Calculated properties

selenium dioxide in P4_2/mbc | r2SCAN+rVV10 | electrons per atom (filled shells, Se 4p): 2.1 | band centre from the valence band top (filled shells, Se 4p): -4.92 eV | electrons per atom (filled shells, O 2p): 4.7 | band centre from the valence band top (filled shells, O 2p): -2.70 eV
Ag3BrCl2 in Cc | r2SCAN+rVV10 | electrons per atom (filled shells, Ag 4d): 9.9 | band centre from the valence band top (filled shells, Ag 4d): -2.36 eV | electrons per atom (filled shells, Br 4p): 5.5 | band centre from the valence band top (filled shells, Br 4p): -2.69 eV | electrons per atom (filled shells, Cl 3p): 5.6 | band centre from the valence band top (filled shells, Cl 3p): -3.00 eV
HfPd9Al2 in P4/mmm | r2SCAN | electrons per atom (filled shells, Hf 5d): 2.7 | band centre from the Fermi level (filled shells, Hf 5d): -3.11 eV | electrons per atom (filled shells, Pd 4d): 9.3 | band centre from the Fermi level (filled shells, Pd 4d): -2.88 eV | electrons per atom (filled shells, Al 3p): 1.9 | band centre from the Fermi level (filled shells, Al 3p): -3.87 eV
YMg2Ti3S8 in R-3m | r2SCAN | electrons per atom (filled shells, Y 4d): 1.8 | electrons per atom (filled shells, Ti 3d): 2.6 | band centre from the valence band top (filled shells, Ti 3d): -2.71 eV | electrons per atom (filled shells, S 3p): 4.9 | band centre from the valence band top (filled shells, S 3p): -3.69 eV
BaAgIn2Sn in I4mm | r2SCAN | electrons per atom (filled shells, In 5p): 2.2 | band centre from the Fermi level (filled shells, In 5p): -2.97 eV | electrons per atom (filled shells, Sn 5s): 1.5 | band centre from the Fermi level (filled shells, Sn 5s): -7.33 eV | electrons per atom (filled shells, Sn 5p): 3.2 | band centre from the Fermi level (filled shells, Sn 5p): -2.44 eV
CrMnNi14 in P4/mmm | r2SCAN | electrons per atom (filled shells, Cr 3d): 5.2 | band centre from the Fermi level (filled shells, Cr 3d): -1.88 eV | electrons per atom (filled shells, Mn 3d): 5.7 | band centre from the Fermi level (filled shells, Mn 3d): -2.60 eV | electrons per atom (filled shells, Ni 3d): 8.8 | band centre from the Fermi level (filled shells, Ni 3d): -2.30 eV
Ta4FeNi in P4/mcc | r2SCAN | electrons per atom (filled shells, Ta 5d): 4.0 | band centre from the Fermi level (filled shells, Ta 5d): -2.20 eV | electrons per atom (filled shells, Fe 3d): 6.8 | band centre from the Fermi level (filled shells, Fe 3d): -2.42 eV | electrons per atom (filled shells, Ni 3d): 8.7 | band centre from the Fermi level (filled shells, Ni 3d): -2.81 eV
Sc2Mg2Au3 in R-3m | r2SCAN | electrons per atom (filled shells, Sc 3d): 1.9 | band centre from the Fermi level (filled shells, Sc 3d): -2.04 eV | electrons per atom (filled shells, Au 5d): 9.7 | band centre from the Fermi level (filled shells, Au 5d): -5.16 eV
Nb2Si in Pnma | r2SCAN | electrons per atom (filled shells, Nb 4d): 4.3 | band centre from the Fermi level (filled shells, Nb 4d): -2.45 eV | electrons per atom (filled shells, Si 3p): 2.8 | band centre from the Fermi level (filled shells, Si 3p): -3.56 eV
La6RuTe5 in C2/m | r2SCAN+rVV10 | electrons per atom (filled shells, La 5d): 2.1 | band centre from the Fermi level (filled shells, La 5d): -2.72 eV | electrons per atom (filled shells, La 4f): 0.2 | band centre from the Fermi level (filled shells, La 4f): -2.12 eV | electrons per atom (filled shells, Ru 4d): 7.3 | band centre from the Fermi level (filled shells, Ru 4d): -2.09 eV
Ba2Sn in Pnma | r2SCAN | electrons per atom (filled shells, Ba 5p): 6.0 | band centre from the valence band top (filled shells, Ba 5p): -14.21 eV | electrons per atom (filled shells, Sn 5s): 1.7 | band centre from the valence band top (filled shells, Sn 5s): -6.26 eV | electrons per atom (filled shells, Sn 5p): 4.4 | band centre from the valence band top (filled shells, Sn 5p): -0.89 eV
Sn5Bi in P6/mmm | r2SCAN | electrons per atom (filled shells, Bi 6p): 3.0 | band centre from the Fermi level (filled shells, Bi 6p): -3.15 eV
PbSnS2 in Pmc2_1 | r2SCAN+rVV10 | electrons per atom (filled shells, S 3p): 4.6 | band centre from the valence band top (filled shells, S 3p): -2.90 eV
Ba6RhPtAg in P-31c | r2SCAN | electrons per atom (filled shells, Ag 4d): 9.9 | band centre from the Fermi level (filled shells, Ag 4d): -4.90 eV
Zr2Ni4GaSb in P-3m1 | r2SCAN | electrons per atom (filled shells, Ga 4p): 2.6 | band centre from the Fermi level (filled shells, Ga 4p): -3.12 eV | electrons per atom (filled shells, Sb 5s): 1.5 | band centre from the Fermi level (filled shells, Sb 5s): -10.88 eV | electrons per atom (filled shells, Sb 5p): 3.7 | band centre from the Fermi level (filled shells, Sb 5p): -4.42 eV
C12H16Cl2CuN8 in C2/c | r2SCAN+rVV10 | electrons per atom (filled shells, H 1s): 0.6 | band centre from the valence band top (filled shells, H 1s): -6.85 eV | electrons per atom (filled shells, Cl 3p): 5.7 | band centre from the valence band top (filled shells, Cl 3p): -1.06 eV
SrMgNi2In4 in Amm2 | r2SCAN | electrons per atom (filled shells, Ni 3d): 9.0 | band centre from the Fermi level (filled shells, Ni 3d): -1.53 eV | electrons per atom (filled shells, In 5s): 1.2 | band centre from the Fermi level (filled shells, In 5s): -5.70 eV | electrons per atom (filled shells, In 5p): 2.5 | band centre from the Fermi level (filled shells, In 5p): -2.86 eV
LaZrAu2Ga2 in P-6m2 | r2SCAN | electrons per atom (filled shells, La 5d): 2.1 | band centre from the Fermi level (filled shells, La 5d): -2.28 eV | electrons per atom (filled shells, La 4f): 0.2 | band centre from the Fermi level (filled shells, La 4f): -1.93 eV | electrons per atom (filled shells, Zr 4d): 3.1 | band centre from the Fermi level (filled shells, Zr 4d): -2.48 eV
Sc4NiAu2Zn in R-3m | r2SCAN | electrons per atom (filled shells, Zn 3d): 9.9 | band centre from the Fermi level (filled shells, Zn 3d): -7.38 eV
Ba2CuMgMn2F14 in P-1 | r2SCAN+U | electrons per atom (filled shells, F 2p): 5.7 | band centre from the valence band top (filled shells, F 2p): -3.71 eV
SrBiNpO6 in P-31c | r2SCAN | electrons per atom (filled shells, Np 5f): 3.5 | band centre from the valence band top (filled shells, Np 5f): -1.75 eV | electrons per atom (filled shells, O 2p): 4.7 | band centre from the valence band top (filled shells, O 2p): -1.93 eV
CaYPt2 in P4/mmm | r2SCAN | electrons per atom (filled shells, Y 4d): 2.1 | band centre from the Fermi level (filled shells, Y 4d): -3.20 eV | electrons per atom (filled shells, Pt 5d): 9.2 | band centre from the Fermi level (filled shells, Pt 5d): -3.19 eV
MgVRh in I4/mmm | r2SCAN | electrons per atom (filled shells, V 3d): 3.9 | band centre from the Fermi level (filled shells, V 3d): -2.34 eV | electrons per atom (filled shells, Rh 4d): 8.5 | band centre from the Fermi level (filled shells, Rh 4d): -3.30 eV
VFeAl in I4mm | r2SCAN | electrons per atom (filled shells, V 3d): 4.0 | band centre from the Fermi level (filled shells, V 3d): -1.93 eV | electrons per atom (filled shells, Fe 3d): 6.9 | band centre from the Fermi level (filled shells, Fe 3d): -2.37 eV | electrons per atom (filled shells, Al 3p): 2.5 | band centre from the Fermi level (filled shells, Al 3p): -3.61 eV
Zr2RhAs in P2_1/m | r2SCAN | electrons per atom (filled shells, As 4p): 3.8 | band centre from the Fermi level (filled shells, As 4p): -4.04 eV
CuAuSn3 in P-1 | r2SCAN | electrons per atom (filled shells, Cu 3d): 9.7 | band centre from the Fermi level (filled shells, Cu 3d): -3.47 eV | electrons per atom (filled shells, Au 5d): 9.6 | band centre from the Fermi level (filled shells, Au 5d): -4.92 eV | electrons per atom (filled shells, Sn 5s): 1.7 | band centre from the Fermi level (filled shells, Sn 5s): -6.81 eV
ScFeRh4Ga2 in P4/mmm | r2SCAN | electrons per atom (filled shells, Sc 3d): 1.8 | band centre from the Fermi level (filled shells, Sc 3d): -3.11 eV | electrons per atom (filled shells, Fe 3d): 6.4 | band centre from the Fermi level (filled shells, Fe 3d): -3.98 eV | electrons per atom (filled shells, Rh 4d): 8.4 | band centre from the Fermi level (filled shells, Rh 4d): -3.03 eV
C3H8Cl4N2O2W in P2_1/c | r2SCAN+rVV10 | electrons per atom (filled shells, C 2p): 2.6 | band centre from the valence band top (filled shells, C 2p): -4.91 eV | electrons per atom (filled shells, O 2p): 4.6 | band centre from the valence band top (filled shells, O 2p): -3.51 eV | electrons per atom (filled shells, Cl 3p): 5.3 | band centre from the valence band top (filled shells, Cl 3p): -2.34 eV
La6AgIn2 in P-62m | r2SCAN | electrons per atom (filled shells, La 5d): 2.2 | band centre from the Fermi level (filled shells, La 5d): -1.06 eV | electrons per atom (filled shells, La 4f): 0.1 | band centre from the Fermi level (filled shells, La 4f): -0.69 eV | electrons per atom (filled shells, Ag 4d): 9.7 | band centre from the Fermi level (filled shells, Ag 4d): -5.25 eV
LaPtZnGe2 in I-4m2 | r2SCAN | electrons per atom (filled shells, Zn 3d): 9.9 | band centre from the Fermi level (filled shells, Zn 3d): -7.86 eV | electrons per atom (filled shells, Ge 4s): 1.4 | band centre from the Fermi level (filled shells, Ge 4s): -9.27 eV | electrons per atom (filled shells, Ge 4p): 3.1 | band centre from the Fermi level (filled shells, Ge 4p): -3.56 eV
Sr3BiO6 in R-3 | r2SCAN | electrons per atom (filled shells, Bi 6s): 1.0 | band centre from the Fermi level (filled shells, Bi 6s): -7.86 eV | electrons per atom (filled shells, Bi 6p): 1.1 | band centre from the Fermi level (filled shells, Bi 6p): -3.19 eV | electrons per atom (filled shells, O 2p): 5.1 | band centre from the Fermi level (filled shells, O 2p): -1.20 eV
KFePuS3 in P2_1/m | r2SCAN+rVV10 | electrons per atom (filled shells, K 3p): 6.0 | band centre from the valence band top (filled shells, K 3p): -14.26 eV | electrons per atom (filled shells, Fe 3d): 6.4 | band centre from the valence band top (filled shells, Fe 3d): -3.49 eV | electrons per atom (filled shells, Pu 6d): 2.1 | electrons per atom (filled shells, Pu 5f): 5.3